Compound & Symmetry & Theory & Energy of formation [eV per atom] \\
\hline
monoclinic SrFe₂O₄ & P2/c, #13 & r2SCAN+U & -2.09 \\